{"formula": "chalcopyrite CuGaS2", "sg": "I-42d", "case": "(110) surface, 3.8 Å film", "xc": "DFT (PBE)", "electron affinity [eV]": 3.72}
{"formula": "zinc-blende GaAs", "sg": "F-43m", "case": "(110) surface, 8.2 Å film", "xc": "r2SCAN meta-GGA", "electron affinity [eV]": 3.88, "observed": "electron affinity 4.07 eV (single crystal, (110) face, photoelectric threshold minus gap)"}
{"formula": "monoclinic CdHg2ZnS4", "sg": "Cm", "case": "(010) slab, t_film = 8.2 Å", "xc": "PBE+D4", "electron affinity [eV]": 4.62}
{"formula": "orthorhombic HInO2", "sg": "Pmn21", "case": "(100) slab, t_film = 6.7 Å", "xc": "PW91", "electron affinity [eV]": 4.87}
{"formula": "rhombohedral Sb2Te3", "sg": "R-3m", "case": "two-dimensional structure, 1 ML", "xc": "r2SCAN+rVV10", "electron affinity [eV]": 4.10}
{"formula": "orthorhombic VSnO4", "sg": "Cmmm", "case": "(100) slab, t_film = 6.5 Å", "xc": "PW91", "electron affinity [eV]": 6.14}
{"formula": "monoclinic HfZrO4", "sg": "Pc", "case": "(010) slab, t_film = 15.7 Å", "xc": "DFT (PBEsol)", "electron affinity [eV]": 3.54}
{"formula": "orthorhombic ZnSnN2", "sg": "Pca21", "case": "(100) slab, t_film = 14.8 Å", "xc": "r2SCAN meta-GGA", "electron affinity [eV]": 5.07}
{"formula": "zinc blende SiGe", "case": "(110) slab, H-terminated 7.9 Å slab", "xc": "vdW-DF-cx", "electron affinity [eV]": 3.28}
{"formula": "ST12 Ge", "case": "(001) slab, H-terminated 9.0 Å slab", "xc": "DFT (PBEsol)", "electron affinity [eV]": 3.82}
{"formula": "hexagonal SnC", "sg": "P63mc", "case": "(10-10) slab, H-terminated 12.3 Å slab", "xc": "DFT (PBE)", "electron affinity [eV]": 2.92}
{"formula": "orthorhombic NaLiH4N2", "sg": "Fdd2", "case": "(010) slab, t_film = 6.3 Å", "xc": "HSEsol", "electron affinity [eV]": 1.38}